Simulation summary

formula & case & functional & remark & infrared intensity (per cell, field normal to the surface) [km/mol] \\
\hline
(101) surface of α-cristobalite SiO$_2$ with 4.9 Q³ silanols/nm² & band of the Si-O stretch of OH bonded to Hf and Si (one mode per cell) at the reacting site after the step O-HfCl(OH)2* + H2O → O-Hf(OH)3* + HCl (earlier: HfCl4 binds at O-H and loses Cl as HCl, then H2O replaces the grafted group's Cl with OH, releasing HCl (twice)), 1.6 nm² cell & DFT-PBEsol & not checked against measurements; the product may have lower forms & 35 \\